At the DFT (PBEsol) level, the (110) facet of tetragonal LiGaO2 (lithium gallate) (I-42d, #122) (slab thickness = 6.3 Å) shows an E_surf of 1.31 J/m^2.
At the HSE06 hybrid DFT level, the (0001) facet of trigonal La2Pd6Zn (P-3m1, #164) (slab thickness = 11.7 Å) (remark: doubtful: it includes the strain energy of another functional's geometry) shows an E_surf of 0.91 J/m^2.
At the DFT (PBEsol) level, the (110) facet of tetragonal Mg2Rh (I4/mmm, #139) (slab thickness = 6.7 Å) shows an E_surf of 1.46 J/m^2.
According to DFT (PBEsol), the (100) facet of orthorhombic Fe2Co5Si (Pbam, #55) (slab thickness = 7.2 Å) has an E_surf of 2.86 J/m^2.
According to HSE06 hybrid DFT, the (10-10) surface of Mg6PtAg2 (P-3m1) (12.2 Å film) (remark: doubtful: it includes the strain energy of another functional's geometry) has an E_surf of 0.90 J/m^2.
According to r2SCAN meta-GGA, the (001) facet of cubic PtBiS (P213, #198) (slab thickness = 9.4 Å) has an E_surf of 0.44 J/m^2.
According to r2SCAN meta-GGA, the (010) facet of orthorhombic Nb5Ru6Pd (Immm, #71) (slab thickness = 10.1 Å) has an E_surf of 2.43 J/m^2.
At the HSE06 hybrid DFT level, the (001) facet of cubic dizirconium carbide (slab thickness = 7.0 Å) (remark: doubtful: it includes the strain energy of another functional's geometry) shows an E_surf of 1.88 J/m^2.
According to PET-MAD-S 1.6 (machine-learned potential), the (110) surface of SrCa2Au3 (P4/mmm) (7.7 Å film) has an E_surf of 0.68 J/m^2.
At the SOGGA level, the (100) surface of RbMoPO5Cl (P4/nmm) (9.7 Å film) (remark: doubtful: it includes the strain energy of another functional's geometry) shows an E_surf of 0.42 J/m^2.
According to DFT (PBEsol), the (100) facet of wurtzite-derived Mg2SbN3 (slab thickness = 10.3 Å) has an E_surf of 1.33 J/m^2.
At the HSE06 hybrid DFT level, the (100) facet of monoclinic Ag4In5 (C2/m, #12) (slab thickness = 15.0 Å) (remark: doubtful: it includes the strain energy of another functional's geometry) shows an E_surf of 0.57 J/m^2.
At the MEAM (force field) level, the (110) facet of tetragonal CoPt4 (I4/m, #87) (slab thickness = 4.3 Å) shows an E_surf of 2.68 J/m^2.
At the PET-MAD-S 1.6 (machine-learned potential) level, the (100) facet of TlSe-type In0.5Ga0.5Se (I4/mcm, #140) (slab thickness = 8.1 Å) shows an E_surf of 0.12 J/m^2.
At the HSE06 hybrid DFT level, the (101) facet of tetragonal Hf5VRu4 (P4/mmm, #123) (slab thickness = 12.6 Å) (remark: not the ground state; doubtful: it includes the strain energy of another functional's geometry) shows an E_surf of 2.83 J/m^2.
According to rev-vdW-DF2, the (10-10) surface of Mg2Ir3Sb (P-3m1) (7.7 Å film) (remark: doubtful: it includes the strain energy of another functional's geometry) has an E_surf of 1.71 J/m^2.
At the HSE03 level, the (101) facet of tetragonal ordered PbS0.5Se0.5 (P4/nmm, #129) (slab thickness = 12.3 Å) (remark: doubtful: it includes the strain energy of another functional's geometry) shows an E_surf of 0.31 J/m^2.
According to r2SCAN+rVV10, the (11-20) surface of IrCo4Ag3 (P3m1) (5.3 Å film) (remark: doubtful: it includes the strain energy of another functional's geometry) has an E_surf of 1.93 J/m^2.
At the HSE06 hybrid DFT level, the (101) surface of Sr3Al2O6 (I4/mmm) (7.4 Å film) shows an E_surf of 0.94 J/m^2.
According to DFT (PBEsol), the (100) facet of tetragonal Mg4Zr5 (I4/mmm, #139) (slab thickness = 9.4 Å) has an E_surf of 1.61 J/m^2.
At the r2SCAN meta-GGA level, the (11-20) surface of KLi2AcBi2 (P-3m1) (9.8 Å film) shows an E_surf of 0.58 J/m^2.
At the HSE12s level, the (001) facet of triclinic CuTa2O6 (copper(II) tantalate) (P-1, #2) (slab thickness = 11.9 Å) (remark: not the ground state; doubtful: it includes the strain energy of another functional's geometry) shows an E_surf of 1.43 J/m^2.
At the r2SCAN+D3(BJ) level, the (001) facet of orthorhombic TiPdSi (Pnma, #62) (slab thickness = 3.7 Å) shows an E_surf of 2.60 J/m^2.
According to PET-OMat-S (machine-learned potential), the (11-20) facet of rhombohedral Ba2SrZn2Ga2 (R-3m, #166) (slab thickness = 4.5 Å) has an E_surf of 0.39 J/m^2.